DFT results

According to SevenNet-l3i5 (machine-learned potential), a neutral La vacancy (site 2 of 2) in cubic lanthanum oxide (40-atom cell, La-rich growth conditions) has an E_form of 11.99 eV.
According to mBEEF, a neutral Ba vacancy in Bi₅GaBa₂ (space group #107) (pure-element reservoirs, 32-atom supercell) (remark: doubtful: it includes the strain energy of another functional's geometry) has an E_form of 2.45 eV.
At the r2SCAN meta-GGA level, a neutral Si vacancy (next to 1 Co, 3 Ni and 6 Si) in Ni₂CoV₂Si₄ (space group #156) (pure-element reservoirs, 36-atom supercell) (remark: doubtful: it includes the strain energy of another functional's geometry) shows an E_form of 2.08 eV.
According to HSE06 hybrid DFT, a neutral Sn vacancy (next to 2 Ge and 2 Sn) in Sn₃Ge₇Si₂ (space group #5) (pure-element reservoirs, 36-atom supercell) (remark: doubtful: it includes the strain energy of another functional's geometry) has an E_form of 1.66 eV.
At the DFT (PBEsol) level, the neutral C interstitial in Pd₉Nb₂Sb (space group #123) (pure-element reservoirs, 24-atom supercell) shows an E_form of 1.68 eV.
At the DFT (PBEsol) level, a neutral Ta vacancy in TaNb6Pd (space group I4/mmm) (32-atom cell, from the pure elements) shows an E_form of 2.36 eV.
At the r2SCAN+SOC level, the neutral C interstitial in RhTaP (space group #157) (pure-element reservoirs, 27-atom supercell) (remark: doubtful: it includes the strain energy of another functional's geometry) shows an E_form of 1.99 eV.
At the DFT (PBEsol) level, a neutral Na antisite on the Li site in LiNaRb₂Te₂ (space group #115) (pure-element reservoirs, 24-atom supercell) shows an E_form of 0.14 eV.
According to PET-OMAD-S (machine-learned potential), a neutral N antisite on the C site in Hf₄CN₃ (space group #12) (pure-element reservoirs, 48-atom supercell) has an E_form of -1.69 eV.
At the r2SCAN+D3(BJ)+SOC level, a neutral Pd vacancy (next to 4 Cu, 2 Hf and 6 Pd) in Cu₂Pd₅Hf (space group #12) (pure-element reservoirs, 32-atom supercell) (remark: doubtful: it includes the strain energy of another functional's geometry) shows an E_form of 2.24 eV.
At the DFT (PBEsol) level, a neutral N interstitial in LaY4Se5 (space group R-3m) (30-atom cell, from the pure elements) shows an E_form of -0.98 eV.
At the HSE06 hybrid DFT level, neutral interstitial Ge in Ni₇PdGe₂Si₆ (space group #6) (pure-element reservoirs, 32-atom supercell) (remark: doubtful: it includes the strain energy of another functional's geometry) shows an E_form of 3.55 eV.
At the rev-vdW-DF2 level, a neutral S antisite on the Pt site in PtSTe (space group #11) (pure-element reservoirs, 24-atom supercell) (remark: doubtful: it includes the strain energy of another functional's geometry) shows an E_form of 1.48 eV.
At the PET-OMat-S (machine-learned potential) level, a neutral Al vacancy (site 4 of 5) in Al₇InN₈ (space group #8) (pure-element reservoirs, 32-atom supercell) shows an E_form of 8.97 eV.
At the DFT (PBEsol) level, a neutral Mn antisite on the Sb site (4-fold site) in MnCaSb₂ (space group #129) (pure-element reservoirs, 32-atom supercell) (remark: not the ground state; doubtful: it relaxed to a cell whose proportions differ from the given one's by over 8%) shows an E_form of 2.79 eV.
According to BLYP, a neutral Sn vacancy in TiNb2Sn (space group P42/mmc) (32-atom cell, from the pure elements) (remark: doubtful: it includes the strain energy of another functional's geometry) has an E_form of 2.55 eV.
At the HSE06 hybrid DFT level, a neutral Te-on-Y antisite in La3Y2ScTe6 (space group C2/m) (36-atom cell, from the pure elements) (remark: doubtful: it includes the strain energy of another functional's geometry) shows an E_form of 1.47 eV.
According to DFT (PBEsol), a neutral Se vacancy (site 4 of 6) in ZnMgSe₂ (space group #156) (pure-element reservoirs, 36-atom supercell) has an E_form of 3.66 eV.
According to DFT (PBEsol), a neutral Sr antisite on the Mg site (next to 8 Mg and 2 Pt) in PtMg₁₁Sr (space group #2) (pure-element reservoirs, 26-atom supercell) has an E_form of 1.24 eV.
According to DFT (PBEsol), a neutral Te vacancy (site 8 of 10) in Nb₃Te₅ (space group #1) (32-atom cell, Te-rich growth conditions) has an E_form of 3.60 eV.
According to PET-OMat-S (machine-learned potential), a neutral Al vacancy in AlCo₇ (space group #225) (32-atom cell, Al-rich growth conditions) has an E_form of 2.58 eV.
At the r2SCAN+rVV10 level, a neutral Se antisite on the W site (site 2 of 2) in W₃NbS₆Se₂ (space group #187) (pure-element reservoirs, 36-atom supercell) shows an E_form of 5.83 eV.
According to LAK, neutral interstitial S in SnMgS₂ (space group #47) (pure-element reservoirs, 24-atom supercell) (remark: doubtful: it includes the strain energy of another functional's geometry) has an E_form of 1.16 eV.
According to r2SCAN meta-GGA, a neutral Fe-on-Ni antisite (site 1 of 3) in Fe3CoNi8 (space group Cmmm) (24-atom cell, from the pure elements) has an E_form of 0.36 eV.